First-principles data

r2SCAN meta-GGA gives Mn8 Ru1 (space group I4/mmm) a ruthenium electric field gradient (Vzz) of -3.40 ×10²¹ V/m², a ruthenium electric field gradient (EFG) asymmetry parameter of 0.00, a modulus of the ruthenium nuclear quadrupole coupling e²Qq/h of 37.8 MHz and a highest Ru NQR frequency of 11.3 MHz.
r2SCAN meta-GGA gives Mg2 Pd2 Sc1 Zn2 (space group C2/m) a zinc electric field gradient (Vzz) of -1.76 ×10²¹ V/m², a zinc electric field gradient (EFG) asymmetry parameter of 0.02, a modulus of the zinc nuclear quadrupole coupling e²Qq/h of 5.19 MHz and a highest Zn NQR frequency of 1.56 MHz.
r2SCAN meta-GGA predicts that BaYGe4N7 (space group P63mc) has a barium electric field gradient (Vzz) of 0.23 ×10²¹ V/m², a barium electric field gradient (EFG) asymmetry parameter of 0.00, a modulus of the barium nuclear quadrupole coupling e²Qq/h of 1.30 MHz, a highest Ba NQR frequency of 0.650 MHz, an yttrium electric field gradient (Vzz) of -1.09 ×10²¹ V/m² and an yttrium electric field gradient (EFG) asymmetry parameter of 0.00.
r2SCAN meta-GGA predicts that Ag5 Ca4 Mg1 (space group P4/mmm) has a magnesium electric field gradient (Vzz) of 0.49 ×10²¹ V/m², a magnesium electric field gradient (EFG) asymmetry parameter of 0.00, a modulus of the magnesium nuclear quadrupole coupling e²Qq/h of 2.34 MHz and a highest Mg NQR frequency of 0.703 MHz.
r²SCAN+rVV10 gives C22H16CuN10O6 (space group P-1) a copper electric field gradient (Vzz) of -12.8 ×10²¹ V/m², a copper electric field gradient (EFG) asymmetry parameter of 0.15, a modulus of the copper nuclear quadrupole coupling e²Qq/h of 68.2 MHz and a highest Cu NQR frequency of 34.2 MHz.
r2SCAN meta-GGA gives Sr3Ga3Ge2NbO14 (space group P321) a strontium electric field gradient (Vzz) of 3.83 ×10²¹ V/m², a strontium electric field gradient (EFG) asymmetry parameter of 0.63, a modulus of the strontium nuclear quadrupole coupling e²Qq/h of 28.2 MHz, a highest Sr NQR frequency of 4.55 MHz, a gallium electric field gradient (Vzz) of -5.80 ×10²¹ V/m² and a gallium electric field gradient (EFG) asymmetry parameter of 0.03.
r2SCAN meta-GGA predicts that AlPO4 (space group P6222) has an oxygen electric field gradient (Vzz) of 10.9 ×10²¹ V/m², an oxygen electric field gradient (EFG) asymmetry parameter of 0.05, a modulus of the oxygen nuclear quadrupole coupling e²Qq/h of 6.73 MHz and a highest O NQR frequency of 2.02 MHz.
r2SCAN meta-GGA predicts that Nb5 Sn1 (space group Cmmm) has a tin electric field gradient (Vzz) of -6.90 ×10²¹ V/m² and a tin electric field gradient (EFG) asymmetry parameter of 0.91.
r2SCAN meta-GGA gives Fe6Co2N (space group I4/mmm) a cobalt electric field gradient (Vzz) of 1.26 ×10²¹ V/m², a cobalt electric field gradient (EFG) asymmetry parameter of 0.00, a modulus of the cobalt nuclear quadrupole coupling e²Qq/h of 12.8 MHz, a highest Co NQR frequency of 2.74 MHz, a nitrogen electric field gradient (Vzz) of -2.51 ×10²¹ V/m² and a nitrogen electric field gradient (EFG) asymmetry parameter of 0.00.
r2SCAN meta-GGA predicts that Au1 Ga2 Pt9 (space group P4/mmm) has a gallium electric field gradient (Vzz) of -0.63 ×10²¹ V/m², a gallium electric field gradient (EFG) asymmetry parameter of 0.00, a modulus of the gallium nuclear quadrupole coupling e²Qq/h of 2.62 MHz and a highest Ga NQR frequency of 1.31 MHz.
r²SCAN+U predicts that Cr1 Mg2 O8 Ta2 (space group P-1) has a chromium electric field gradient (Vzz) of -4.58 ×10²¹ V/m², a chromium electric field gradient (EFG) asymmetry parameter of 0.25, a modulus of the chromium nuclear quadrupole coupling e²Qq/h of 16.6 MHz and a highest Cr NQR frequency of 8.39 MHz.
r2SCAN meta-GGA gives Ag4 Al4 Sr1 (space group I4/m) an aluminum electric field gradient (Vzz) of -1.77 ×10²¹ V/m², an aluminum electric field gradient (EFG) asymmetry parameter of 0.10, a modulus of the aluminum nuclear quadrupole coupling e²Qq/h of 6.28 MHz and a highest Al NQR frequency of 1.88 MHz.
r2SCAN meta-GGA predicts that Al3 N2 Y9 (space group P-3m1) has a nitrogen electric field gradient (Vzz) of 0.02 ×10²¹ V/m².
r2SCAN meta-GGA gives Ag3 Ca3 Zn1 (space group C2/m) a zinc electric field gradient (Vzz) of 2.20 ×10²¹ V/m², a zinc electric field gradient (EFG) asymmetry parameter of 0.09, a modulus of the zinc nuclear quadrupole coupling e²Qq/h of 6.48 MHz and a highest Zn NQR frequency of 1.94 MHz.
r²SCAN+rVV10 gives Ge1 Rb1 Sb1 Te3 (space group P21/m) a rubidium electric field gradient (Vzz) of -2.33 ×10²¹ V/m², a rubidium electric field gradient (EFG) asymmetry parameter of 0.70, a modulus of the rubidium nuclear quadrupole coupling e²Qq/h of 7.54 MHz, a highest Rb NQR frequency of 4.07 MHz, a germanium electric field gradient (Vzz) of -6.84 ×10²¹ V/m² and a germanium electric field gradient (EFG) asymmetry parameter of 0.21.
r2SCAN meta-GGA predicts that Cu1 Hf3 Si3 (space group C2/m) has a copper electric field gradient (Vzz) of 2.32 ×10²¹ V/m², a copper electric field gradient (EFG) asymmetry parameter of 0.91, a modulus of the copper nuclear quadrupole coupling e²Qq/h of 12.3 MHz and a highest Cu NQR frequency of 6.97 MHz.
r2SCAN meta-GGA gives Co1 Ni5 Se8 (space group F-43m) a cobalt electric field gradient (Vzz) of 0.00 ×10²¹ V/m².
r2SCAN meta-GGA gives Al2 Fe3 (space group Fdd2) an aluminum electric field gradient (Vzz) of 0.84 ×10²¹ V/m², an aluminum electric field gradient (EFG) asymmetry parameter of 0.51, a modulus of the aluminum nuclear quadrupole coupling e²Qq/h of 2.99 MHz and a highest Al NQR frequency of 0.858 MHz.
r2SCAN meta-GGA gives Ba4 Li1 O12 Sb3 (space group Im-3m) a lithium electric field gradient (Vzz) of 0.00 ×10²¹ V/m², a barium electric field gradient (Vzz) of -2.62 ×10²¹ V/m², a barium electric field gradient (EFG) asymmetry parameter of 0.00, a modulus of the barium nuclear quadrupole coupling e²Qq/h of 15.0 MHz, a highest Ba NQR frequency of 7.49 MHz and an antimony electric field gradient (Vzz) of -30.4 ×10²¹ V/m².
r2SCAN meta-GGA gives Cs (space group I4/mmm) a cesium electric field gradient (Vzz) of 0.13 ×10²¹ V/m², a cesium electric field gradient (EFG) asymmetry parameter of 0.09, a modulus of the cesium nuclear quadrupole coupling e²Qq/h of 0.011 MHz and a highest Cs NQR frequency of 0.002 MHz.
r²SCAN+U gives Cs3CaNp2O9 (space group P3m1) a calcium electric field gradient (Vzz) of -0.34 ×10²¹ V/m², a calcium electric field gradient (EFG) asymmetry parameter of 0.00, a modulus of the calcium nuclear quadrupole coupling e²Qq/h of 0.335 MHz and a highest Ca NQR frequency of 0.072 MHz.
r2SCAN meta-GGA predicts that Cs2PdCl2F4 (space group I4/mmm) has a cesium electric field gradient (Vzz) of 7.27 ×10²¹ V/m², a cesium electric field gradient (EFG) asymmetry parameter of 0.00, a modulus of the cesium nuclear quadrupole coupling e²Qq/h of 0.603 MHz, a highest Cs NQR frequency of 0.129 MHz, a chlorine electric field gradient (Vzz) of 26.8 ×10²¹ V/m² and a chlorine electric field gradient (EFG) asymmetry parameter of 0.00.
r2SCAN meta-GGA predicts that C1 Co3 Mo3 (space group Fd-3m) has a molybdenum electric field gradient (Vzz) of -7.96 ×10²¹ V/m², a molybdenum electric field gradient (EFG) asymmetry parameter of 0.76, a modulus of the molybdenum nuclear quadrupole coupling e²Qq/h of 4.23 MHz, a highest Mo NQR frequency of 1.17 MHz, a carbon electric field gradient (Vzz) of 0.05 ×10²¹ V/m² and a carbon electric field gradient (EFG) asymmetry parameter of 0.00.
r2SCAN meta-GGA gives Fe4 Ta1 Ti1 (space group F-43m) a titanium electric field gradient (Vzz) of 0.00 ×10²¹ V/m², a tantalum electric field gradient (Vzz) of 0.00 ×10²¹ V/m², an iron electric field gradient (Vzz) of -5.16 ×10²¹ V/m² and an iron electric field gradient (EFG) asymmetry parameter of 0.00.